DFT results

crystal	symmetry	system	theory	remark	result	experiment
fcc Pd	-	under biaxial strain of -0.8% in the (110) plane	r²SCAN	-	calculated Eg 0.00 eV	unstrained Pd (Fm-3m): band gap 0 eV (a metal, no gap)
ScAg2GaS4	I-4	-	MACE-MPA-0 (machine-learned potential)	-	arithmetic mean of the Voigt and Reuss shear moduli 13.40 GPa; aggregate Young's modulus Y (VRH) 37.07 GPa; single-crystal elastic constant C11 60.04 GPa; single-crystal elastic constant C12 49.22 GPa; single-crystal elastic constant C13 47.44 GPa; single-crystal elastic constant C33 66.51 GPa	-
Pt9Cd2In	P-3m1	-	MS-PBEl	-	V/N 15.8 A^3/atom	-
CsAg2CeCl6	R3	-	MGGAC	-	magnetic moment per atom 0.10 Bohr magnetons per atom	-
MoRuAu	Fmm2	-	MACE-MPA-0 (machine-learned potential)	-	V/N 15.9 A^3/atom	-
Rb2AuCuSe2	C2/m	[100] axis strained uniaxially by +1%	r²SCAN	-	lattice parameter a 15.44 Å; lattice parameter b 5.107 Å; length of lattice vector c 5.250 Å; volumetric mass density 4.731 g/cm³; ⟨dNN⟩ 2.721 Å; min. Au–1NN distance 2.467 Å	-
SrAuPtSi2	I-4m2	-	HSE	-	formation energy per atom -0.66 eV atom⁻¹	-
CsCl-type RhAl	-	under biaxial strain of -2% in the (110) plane	GGA-PBEsol	without LO-TO splitting	highest phonon wavenumber at q = 0 (without LO–TO splitting) 332 cm⁻¹	-
Sc2SnC	R-3m	-	HSE	-	calculated Eg 0.00 eV	-
Ti6O	Cmmm	-	PBEsol+U	-	average DOS within approximately ±0.2 eV of the Fermi level 0.741 states/eV per atom	-
RbAlO2	I-42d	-	N12	-	directionally averaged hole effective mass (harmonic mean) 1.928 m_e	-
CuRh3	I4/mmm	-	HISS	-	V/N 13.0 A^3/atom	-